Simulation summary

[DFT-r2SCAN] OsSiSe in No. 31, NSP calculation: D_calc = 9.86 g/cc, energy of cohesion = 5.37 eV per atom
[DFT-r2SCAN] YB2C2 in No. 140: D_calc = 4.37 g/cc, energy above the lowest-energy combination of other phases = 13 meV/atom, energy of cohesion = 6.87 eV per atom, DOS at EF = 0.15 per eV per atom
[r²SCAN+rVV10] Tl2PtI5 in No. 10: D_calc = 6.72 g/cc, energy above the lowest-energy combination of other phases = 39 meV/atom, energy of cohesion = 2.69 eV per atom
[DFT-PBE] La2Ga2I in No. 194: D_calc = 6.32 g/cc, energy above the lowest-energy combination of other phases = -16 meV/atom, energy of cohesion = 3.94 eV per atom, DOS at EF = 0.43 per eV per atom
[optB86b-vdW] Cd(NH3)(NH2)I in Cm: D_calc = 3.59 g/cc
[DFT-r2SCAN] VMn2Co3As3 in No. 44: D_calc = 7.39 g/cc, energy above the lowest-energy combination of other phases = 26 meV/atom, energy of cohesion = 4.12 eV per atom, DOS at EF = 0.31 per eV per atom
[DFT-PBE] BaNb6S8 in R-3: D_calc = 5.05 g/cc, energy above the lowest-energy combination of other phases = 98 meV/atom, energy of cohesion = 5.68 eV per atom, DOS at EF = 0.70 per eV per atom
[DFT-PBE] LaYFe2I in No. 156: D_calc = 6.30 g/cc, energy above the lowest-energy combination of other phases = 6 meV/atom, energy of cohesion = 4.41 eV per atom, DOS at EF = 0.65 per eV per atom
[DFT-r2SCAN] LiFeAs in No. 189: D_calc = 5.01 g/cc, energy of cohesion = 3.44 eV per atom, DOS at EF = 0.316 per eV per atom
[r²SCAN+rVV10] CsGaSnTe4 in P2: D_calc = 4.73 g/cc, energy above the lowest-energy combination of other phases = 85 meV/atom, energy of cohesion = 2.98 eV per atom
[DFT-r2SCAN] TaRuP in No. 189: D_calc = 12.33 g/cc, energy above the lowest-energy combination of other phases = 92 meV/atom, energy of cohesion = 6.63 eV per atom, DOS at EF = 0.69 per eV per atom
[DFT-PBE] Ga4SiSe4 in No. 82: D_calc = 4.56 g/cc, energy above the lowest-energy combination of other phases = 44 meV/atom, energy of cohesion = 3.32 eV per atom